Formula & Symmetry & Case & Method & Remark & Result \\
\hline
Zn$_{0.2}$Mg$_{1.8}$PN$_3$ & Cmc2$_1$ & substitutionally disordered alloy & r2SCAN meta-GGA & - & atomic volume 10.8 A^3/atom \\
cuprous sulfate & Fddd & (111) surface plane, Cu termination above O, from the bulk band edges & r2SCAN+rVV10 & - & ionization potential 5.13 eV \\
lanthanum diphosphide & Cc & (010) surface plane, La$_2$P termination above 2 P, from the bulk band edges & r2SCAN meta-GGA & - & electron affinity χ 2.58 eV \\
α-quartz germanium oxide & - & Hf–F defect pair (Hf$_{\mathrm{Ge}}$–F$_{\mathrm{O}}$) & HSE06 hybrid DFT & F_O–Hf_Ge(-1) has rearranged away from the named sites & (+/−) transition level above the valence band 4.26 eV; (+/−) transition level below the conduction band 1.20 eV \\
BaAsSe$_3$ & P2$_1$/c & Sb substituting for Se (Sb$_{\mathrm{Se}}$), 4e site (0.36, 0.5, 0.27) & r2SCAN+rVV10 with HSE06 band edges & further charges may be stable & unpaired-spin count for q = +3 0.00; unpaired-spin count for q = +2 1; unpaired-spin count for q = 0 1; unpaired-spin count for q = -1 0.00 \\
InAlP$_2$ & I-42d & O substituting for P (O$_{\mathrm{P}}$), under the most favorable growth conditions for the defect & r2SCAN with HSE06 band edges & - & formation energy E$_f$ of the defect with charge +1 for a Fermi level at the top of the valence band 1.38 eV; formation energy E$_f$ of the defect with charge 0 for a Fermi level at the top of the valence band 2.73 eV; formation energy E$_f$ of the defect with charge -1 for a Fermi level at the top of the valence band 3.87 eV; formation energy E$_f$ of the defect with charge -2 for a Fermi level at the top of the valence band 6.51 eV; formation energy E$_f$ of the defect with charge -3 for a Fermi level at the top of the valence band 9.46 eV \\
wurtzite AlAs & P63mc & Al on As's site, in the growth that favours it most & r2SCAN with HSE06 band edges & - & formation energy for E$_F$ in the middle of the band gap 2.81 eV \\
BaLaCuO$_3$ & Cmcm & (010) surface plane, Ba termination above CuO$_2$, from the bulk band edges & r2SCAN meta-GGA & - & electron affinity χ -0.03 eV \\